Simulation summary

## surface reaction O3(ads) → O2(ads) + O(ads) on Cp-covered Rh(211) (1.7 Cp nm⁻²), 1.78 nm² cell
harmonic transition-state theory on r2SCAN+rVV10//rev-vdW-DF2 results
remark: the same calculation in rev-vdW-DF2 missed its lab check on clean surfaces' barriers; it may split as it lands; the search may have missed a lower arrangement of the layer; no saddle was found on the path; the slab's lower magnetic state isn't used
log10 of the site-normalized backward rate constant in s⁻¹ at unit coverages, 300 °C: -12.1

## the reaction CH2CH2I* → C2H4* + I* on Ru(0001)
harmonic transition-state theory on RPBE//rev-vdW-DF2 results
remark: no saddle, as the path falls straight to the products; a reactant or product has no intact minimum
log10 of the site-normalized backward rate constant in s⁻¹ at unit coverages, 300 °C: -5.1